formula  system  theory  shortest bond length from Pd to ammonia [Å]  longest bond length from Pd to ammonia [Å]  Pd–OH bond length [Å]  palladium–water bond length [Å]
[Pd(NH3)2(OH)(H2O)]+ in water  square-planar configuration, multiplicity 1  B3LYP-D4/C-PCM with no outer waters  2.032  2.074  1.992  2.107